First-principles data

Calculations on interstitial Ti in C (Fd-3m) (neutral) with HSE06 (partly with r2SCAN force constants) + T-matrix (remark: not checked against measurements; from a small supercell, whose images affect the defect strongly) yield a lowest resonant phonon-scattering frequency (sharp or broad, from the scattering phase shifts) of 10 THz.
Calculations on the reaction Ti-O + CH3OH → Ti-OCH3 + H-O of one molecule with one Ti-O bond in a-TiO₂ (single typical site: bond length 1.95 Å, Ti under attack with 6 O neighbors, departing O with 3 Ti neighbors and angles to the bond of 107° and 135°) with r2SCAN+rVV10 (remark: barely checked against measurements; a learned potential made the glass; other bonds change too; probably about 0.2 eV too low, to judge by coupled cluster on molecules; the search is unsure in glasses with a metal; the attacked bond doesn't fully break; a higher saddle may lie on the way) yield a transition-state energy (relative to the free gas and the empty glass) of 3.72 eV.
Calculations on C in place of O near the interface of amorphous SiO₂ atop amorphous InGaZnO₄ in model 2 (3.4 Å from interface 2 on the amorphous InGaZnO₄ side) with HISS (remark: one site in one model; the glass itself may hold the carrier; includes a wider rearrangement of the stack; its depth differs with its charge; the same calculation in HSE06 missed its lab check) yield a transition level above valence band of amorphous InGaZnO4 (+4/-2) of 3.36 eV.
With HSE06 on r2SCAN geometries, we obtain for an O atom (bonded to 2 In and 1 Zn; 3.83 Å from the defect) at interstitial H (charge -1; as a hydroxyl; nearest metals Zn at 2.5 Å, In at 2.8 Å, Zn at 2.9 Å, Zn at 3.1 Å and In at 3.1 Å) in amorphous indium zinc oxide with an atomic In:Zn ratio of 1:2 (remark: such values missed their lab check; a learned potential made the glass; it may ionize in a larger cell; metals trap two of the electrons, and in HSE06 such forms are almost never as stable as charge +1) a quadrupole coupling C_Q of ¹⁷O of 3.15 MHz.
With r2SCAN+rVV10, we obtain for Pca2₁ ZrO₂ with 6.25% Sn on the cation sites ((111) epitaxial film, -2% biaxial strain, alloy modeled by one Zr₃₀Sn₂O₆₄ SQS) a density of 6.274 g/cm³ and an effective polar phonon frequency of 320 cm-1.
Calculations on an interstitial titanium atom in BiSbTe₃ (P2/m, no. 10) (alloy with ordered site occupancies, growth conditions best suited to forming the defect, μ_Ti − μ_Ti(elemental) = -2.07 eV) with r2SCAN+rVV10 with HSE06 band edges (remark: an unsure finite-size correction; a lower state may be missing; the defect may not keep this charge in a larger cell; not checked against measurements) yield a formation energy with Fermi level at valence band top (charge -1) of 3.16 eV and a formation energy with Fermi level at valence band top (charge -2) of 4.04 eV.
Calculations on N2H4 adsorbed on Ir(211) precovered with 1.6 acac per nm² (1.82 nm² cell, acac: acetylacetonate) with rev-vdW-DF2 (remark: the layer rearranges into a higher form than its reference, and a lower one may exist; the layer has a lower arrangement that the search missed; the search may have missed a lower arrangement of the layer) yield a shortest bond from adsorbate N to surface Ir of 2.14 Å, a longest N-H bond length within the adsorbate of 1.05 Å and a N-N bond length within the adsorbate of 1.48 Å.
With r²SCAN, we obtain for a pair made of beryllium at the gallium position and boron at the gallium position in GaN (gallium nitride) (total magnetic moment 1 μB for q = 0 and 0 μB for q = -1) (remark: the pair isn't bound at some charges; such energies were too low in their lab check) a vertical emission energy if radiative (electron capture at charge 0) of 1.00 eV and a vertical photoionization energy (hole release from charge 0) of 1.37 eV.
With harmonic transition-state theory on RPBE//rev-vdW-DF2, we obtain for CH₃C(CH₂)NC(CH₃)NCH(CH₂)CH₂(ads) → CH₂CH(CH₂)NC(CH₃)NC(CH₂)CH₂(ads) + H(ads) on Al-terminated NiAl(100) a log10 of the forward rate constant in s⁻¹ (200 °C) of 8.1, a log10 of the forward rate constant in s⁻¹ (300 °C) of 9.0, a log10 of the forward rate constant in s⁻¹ (400 °C) of 9.6 and a log10 of the backward rate constant in s⁻¹ (300 °C, per site at unit coverages) of 3.5.
With r2SCAN-D4/SMD//B3LYP-D4, we obtain for the aqueous cleavage of the Si-O bond of Si(OH)3-OC(O)CH3 (a cluster model of deposited SiO2) by water (helped by H3PO4) (1 M etchant, 3 more waters treated explicitly, associative channel) (remark: this method missed its lab check; the change with temperature is unreliable) a log10 of the Eyring rate per bond in s⁻¹ (80 °C, 1 mol/L of etchant) of 5.7 and a log10 of the Eyring rate per bond in s⁻¹ (160 °C, 1 mol/L of etchant) of 4.9.
With HSE06, we obtain for Al on B's site next to Be on B's site in h-BN (P63/mmc) (at the measured lattice, charge 0, spin 1/2, about C1 symmetry, nucleus: N with 2 B at 1.42 Å and 1 Al at 1.77 Å, 2.7 Å from the atom with the most spin) a net p spin on the atom (in its PAW sphere) of 0.040 electrons.
Calculations on Na on Mg's site in MgZnSe2 (P-4m2) (an ordered alloy, with the pure elements as reservoirs) with rev-vdW-DF2 with HSE06 band edges (remark: not checked against measurements) yield a formation energy with Fermi level in mid gap of 1.62 eV and a most stable charge with Fermi level in mid gap of -1 e.
With r2SCAN+rVV10, we obtain for a C atom (bonded to 3 H and C; one of 2 alike) of intact adsorbed Hf(MeCp)2Me(OMe) on (2×2)-O_hcp/Ru(0001) at θ_O = 0.25 (at a coverage of 0.57/nm²) (remark: at best metastable, as a reacted form is lower) a shortest bond length C-H of 1.09 Å, a longest bond length C-H of 1.12 Å, a bond length C-C of 1.48 Å and a height above the adsorbate-free surface's top heavy atom of 1.7 Å.
With LDA, we obtain for NaCl-type AlN with 4.17% Mg and 4.17% Ge substitution on the cation sublattice (unstressed, disorder represented by a single Al₄₄Mg₂Ge₂N₄₈ quasirandom cell) (remark: the same calculation in r2SCAN+rVV10 missed its lab check) an energy relative to the wurtzite phase of 217.9 meV per formula unit.
With RPBE//rev-vdW-DF2, we obtain for Si₂Cl₆ adsorbed on O-precovered (14.8 nm⁻²) Si-terminated Mo₃Si(110) (lateral cell area: 1.35 nm²) (remark: the same calculation in rev-vdW-DF2 missed its lab check on clean surfaces; the surface itself rearranges; the layer rearranges into a lower form than its reference; the layer has a lower arrangement that the search missed; it binds differently on the clean surface) a change in adsorption energy from the clean surface (positive if weaker) of -0.71 eV.
With rev-vdW-DF2//r2SCAN+rVV10, we obtain for the etch step (*O)2(*SiCl)SiCl + Cl(g) → (*O)2SiCl2 + *SiCl• (Cl• breaking the Si-Si dimer bond; O inserted in two of its back bonds) on dimer-reconstructed Si(100)-(2×1) surface with each dimer atom capped by one Cl (A = 1.18 nm² per surface cell) (remark: not checked against measurements; without the halogen atom's spin-orbit coupling) an adsorption energy before reaction (negative if bound) of -0.43 eV.
With r2SCAN ΔSCF on HSE06 geometries, we obtain for an N atom (bonded to 1 N at 1.49 Å, 2 Si at 1.81 to 1.88 Å and 1 Al at 1.97 Å; bonded to the added Al; 2.7 Å into the amorphous Si3N4 from the interface) at a Si dangling bond (backed by three N) with Al in place of the Si (charge +2; 1.4 Å into the amorphous Si3N4 from the interface) in a stack of SiO₂/Si₃N₄ (remark: atoms' shifts narrowly missed their lab check; one small model of the interface; atoms move off their sites) a core-level N 1s binding-energy shift (relative to the same atom without the defect) of 3.76 eV.
Calculations on an O atom (bonded to 2 In and 2 Ga; 2.78 Å from the defect) at interstitial H (charge -1; as H on metal; nearest metals Zn at 1.6 Å, In at 2.1 Å, In at 2.6 Å, In at 3.0 Å and In at 3.4 Å) in amorphous In-Ga-Zn oxide (In:Ga:Zn = 2:1:2) with r²SCAN (remark: not checked against measurements; a learned potential made the glass; usually not the lowest form at this charge; without the cell's charged background, about 0.2 eV higher per unit of positive charge; with the core hole its sign may differ) yield an initial-state O 1s binding-energy shift (relative to its element's mean in the defect-free film) of 0.07 eV and an initial-state O 1s binding-energy shift (relative to the same atom without the defect) of -0.11 eV.
With HSE06 on r2SCAN geometries, we obtain for an O atom (bonded to 2 In and 2 Zn; 2.57 Å from the defect) at an O vacancy holding one H (charge -1; as H on metal; the missing O was bonded to 2 In and 1 Zn; nearest metals In at 1.5 Å, In at 1.8 Å, Zn at 2.1 Å, Ga at 3.3 Å and Zn at 3.5 Å) in low-density amorphous InGaZnO₄ (5.24 g/cm³) (remark: such values missed their lab check; a learned potential made the glass; it may ionize in a larger cell; metals trap two of the electrons, and in HSE06 such forms are almost never as stable as charge +1) a quadrupole coupling C_Q of ¹⁷O of -2.36 MHz.
With ωB97M-V//ωB97X-D3(BJ), we obtain for the gas-phase ligand exchange TaHF4 + AlH3 → TaH2F3 + AlH2F (remark: not checked against measurements) a reaction enthalpy at 298 K of -2.0 kJ/mol, a Gibbs energy of reaction at 100 °C and 1 bar of -7.1 kJ/mol, a Gibbs energy of reaction at 200 °C and 1 bar of -8.4 kJ/mol, a Gibbs energy of reaction at 300 °C and 1 bar of -9.6 kJ/mol and a Gibbs energy of reaction at 400 °C and 1 bar of -10.8 kJ/mol.
Calculations on the aqueous cleavage of the Si-P bond of SiH2(OH)-PH2 (a cluster model of phosphorus-doped silicon) by acid hydrolysis with H3O⁺ (3 additional explicit water molecules, 1 M etchant, direct pathway without adduct formation) with ωB97M-V/C-PCM//B3LYP-D4 (remark: this method missed its lab check; probably too high, as the hydronium must stay beside the bond) yield a Gibbs energy barrier at 25 °C (largest rise from the reactants or any minimum reached first) of 73.6 kJ/mol and a log10 of the Eyring rate per bond in s⁻¹ (25 °C, 1 mol/L of etchant) of -0.1.
Calculations on the reaction Al(CH3CH(CH2)CH3)Cl2* → Al(CH3CH(CH2)CH3)Cl* + Cl* on Al-terminated Ni2Al3(10-11) with optB88-vdW//rev-vdW-DF2 (remark: this method puts whole depositions too far uphill) yield a reaction energy (each species adsorbed separately) of 0.22 eV.
With ωB97M-V//ωB97X-D3(BJ), we obtain for the gas-phase abstraction Ru(MeCp)2 + O → Ru(cyclo[C(CH2)CHCHCHCH])(MeCp) + OH a Eckart tunneling factor at the highest transition state (100 °C) of 2.1, a Eckart tunneling factor at the highest transition state (200 °C) of 1.7, a Eckart tunneling factor at the highest transition state (300 °C) of 1.4 and a Eckart tunneling factor at the highest transition state (400 °C) of 1.3.
With r2SCAN+rVV10, we obtain for a cluster of 2 Pt atoms on a MoTe₂ monolayer (most stable three-dimensional or standing geometry) a shortest Pt-Pt distance within the cluster of 2.37 Å, a shortest distance to a surface Te atom of 2.58 Å, a net Bader charge on the cluster of -0.58 e, a net Hirshfeld spin moment on the cluster of 1.6 μB and an adhesion energy against the free cluster frozen in this shape (positive if bound) of 2.70 eV.
With HSE06 on r2SCAN geometries, we obtain for an O atom (bonded to 1 Ga and 2 Zn; 3.07 Å from the defect) at an O vacancy (charge 0; the missing O was bonded to 1 Ga and 2 Zn; nearest metals Ga at 1.5 Å, Zn at 1.6 Å, Zn at 1.8 Å, Zn at 2.9 Å and Zn at 3.8 Å) in amorphous gallium zinc oxide with an atomic Ga:Zn ratio of 1:1 (remark: such values missed their lab check; a learned potential made the glass) a quadrupole coupling C_Q of ¹⁷O of 5.04 MHz.
Calculations on the O atom (of those within 4 Å) whose 1s level changes most at an O vacancy (charge 0) in amorphous indium zinc oxide with an atomic In:Zn ratio of 2:1 with LAK with a full core hole on r2SCAN geometries (remark: such values missed their lab check; a learned potential made the glass; some sites may ionize in a larger cell; some sites aren't minima in HSE06; some sites include a lasting rearrangement of the glass) yield a shift of the onset of the O K-edge absorption (relative to the same atom without the defect, mean over the 7 sites where it's bonded to 3 In) of -0.48 eV, a shift of the onset of the O K-edge absorption (relative to the same atom without the defect, mean over the 6 sites where it's bonded to 3 In and 1 Zn) of -0.13 eV, a shift of the onset of the O K-edge absorption (relative to the same atom without the defect, mean over the 5 sites where it's bonded to 4 In) of -0.40 eV, a shift of the centroid of the O K-edge absorption (relative to the same atom without the defect, mean over 23 sites) of -0.10 eV, a shift of the centroid of the O K-edge absorption (relative to the same atom without the defect, lowest of 23 sites) of -0.43 eV and a shift of the centroid of the O K-edge absorption (relative to the same atom without the defect, highest of 23 sites) of 0.13 eV.
Calculations on the etch step (*O)3Si(OH) + HF(g) → (*O)2SiF(OH) + *OH (HF breaking the Si-O back bond, with a neighbouring group of the surface as the proton's relay) on amorphous SiO2 with 1.4 free OH per nm² (at the Si that starts bonded to O at 1.62, O at 1.63, O at 1.65 and O at 1.66 Å, whose 1.63 Å bond breaks, 1.45 nm² cell) with HSE06-D3(BJ)//r2SCAN+rVV10 (remark: not checked against measurements; one patch of a glass that a learned potential made; one site of one small amorphous model; the surface is metastable, as it has a lower form) yield a reaction energy (from the separated reactants to the product, at the best site found) of -2.04 eV.
With HSE06, we obtain for C on Al's site next to C on Al's site in alpha-Al2O3 (R-3c) (charge +3, spin 1/2, about C1 symmetry, nucleus: Al with 6 O at 1.83 to 2.00 Å, 1.89 Å from the atom with the most spin) (remark: the isotropic part lacks core polarization) an isotropic ²⁷Al hyperfine coupling a of -23.8 MHz and an axial ²⁷Al hyperfine coupling b (A∥ = a + 2b) of 1.03 MHz.
With HSE06, we obtain for gallium at the zirconium position in monoclinic zirconia (P2₁/c, no. 14) (total magnetic moment 3 μB for q = +2 and 2 μB for q = +1) (remark: the same atoms are lower as another defect; the host also self-traps holes; such barriers missed their lab check, and real ones can be far lower) a classical capture barrier from the configuration-coordinate curves (hole capture at charge +1) of 0.15 eV.
With harmonic transition-state theory on optB88-vdW//rev-vdW-DF2, we obtain for the reaction Ti(N(CH3)2)3(Cp)* → Ti(N(CH3)2)2(Cp)* + N(CH3)2* on Si-terminated C54-TiSi2(111) precovered with 2.8 (Cp) per nm² (lateral cell area: 1.82 nm²) (remark: the same calculation in rev-vdW-DF2 missed its lab check on clean surfaces' barriers; may be too fast, as any rise to the separated fragments isn't counted) a log10 of the forward rate constant in s⁻¹ (200 °C) of -2.8, a log10 of the forward rate constant in s⁻¹ (300 °C) of -0.4, a log10 of the forward rate constant in s⁻¹ (400 °C) of 1.4 and a log10 of the reaction probability per collision from the gas (300 °C, if the layer doesn't block it) of -10.5.
Calculations on NH₂ added to a Si dangling bond backed by two N and one O, near the interface between Si₄O₅N₂ and the (001) face of Si (4.1 Å from interface 1 on the amorphous Si₄O₅N₂ side) with HSE06 (remark: one site in one model; the site was built around H, so may be tight; a lower structure may be missing; the passivant also bonds to other atoms; not checked against measurements) yield a passivation reaction energy (negative if exothermic) exchanging atoms with N2 molecules and H2 molecules (Fermi level at mid-gap of Si) of -1.29 eV and a passivation reaction energy (negative if exothermic) from NH3, releasing 1/2 H2 (Fermi level at mid-gap of Si) of -0.18 eV.
With r2SCAN+rVV10, we obtain for polar orthorhombic (Pca21) HfO₂ with Sc on 12.5% of the cation sites and compensating vacancies on 3.12% of the O sites ((111) epitaxial film, biaxial strain of 0%, alloy modelled by one Hf₂₈Sc₄O₆₂ SQS, spatially uniform switching where the spacer layers turn polar and the polar layers turn into spacers) (remark: not checked against measurements) an energy of the reversed state relative to the start, with the dopants left in place of 27.5 meV per formula unit, a spontaneous polarization (half the charge switched along c) of 44.8 μC/cm² and a spontaneous polarization (normal to the film) of 26.1 μC/cm².